Simulation summary

According to PBEsol (partly with r2SCAN force constants) + T-matrix, a Mo(C) center in 3C-CSi (q = +2, with off-site relaxation of the molybdenum atom) (remark: not checked against measurements; the defect's scattering is probably a little low; a weak resonance can come from the cell's size; from a small supercell, whose images affect the defect strongly) has a frequency of resonant phonon scattering of 3.5 THz.

According to HSE06 (partly with r2SCAN force constants) + T-matrix, Sn on Ge's site in zinc-blende GeSi in F-43m (ordered model, neutral) (remark: not checked against measurements; the real, disordered material conducts heat much less well) has a frequency of resonant phonon scattering of 2.4 THz.

According to PBEsol (partly with r2SCAN force constants) + T-matrix, a N(i) center in diamond (C) (q = -1) (remark: not checked against measurements; from a small supercell, whose images affect the defect strongly) has a frequency of resonant phonon scattering of 9.6 THz.

At the HSE06 (partly with r2SCAN force constants) + T-matrix level, Au on Al's site in wurtzite AlN in P63mc (charge +1, 3 unpaired electrons) (remark: not checked against measurements; the defect's scattering is probably a little low; a weak resonance can come from the cell's size; leaves out scattering by the defect's spin or reorientation; from a small supercell, whose images affect the defect strongly) shows a frequency of resonant phonon scattering of 2.5 THz.

According to PBEsol (partly with r2SCAN force constants) + T-matrix, a Ga(In) center in AsIn (uncharged) (remark: not checked against measurements; the host's gap nearly or wholly closes in this functional) has a frequency of resonant phonon scattering of 2.2 THz.

According to PBEsol (partly with r2SCAN force constants) + T-matrix, a Nb(Mg) center in MgO (q = +3) (remark: not checked against measurements; the defect's scattering is probably a little low; a weak resonance can come from the cell's size) has a frequency of resonant phonon scattering of 4.6 THz.

At the HSE06 (partly with r2SCAN force constants) + T-matrix level, Sb on Al's site in α-Al2O3 in R-3c (charge -2, Sb relaxed off the site) (remark: not checked against measurements; the defect's scattering is probably a little low; a weak resonance can come from the cell's size; the change in the bonds probably reaches beyond the atoms calculated) shows a frequency of resonant phonon scattering of 3.8 THz.

According to HSE06 (partly with r2SCAN force constants) + T-matrix, Ge on Be's site in wurtzite BeO in P63mc (neutral) (remark: not checked against measurements) has a frequency of resonant phonon scattering of 2.9 THz.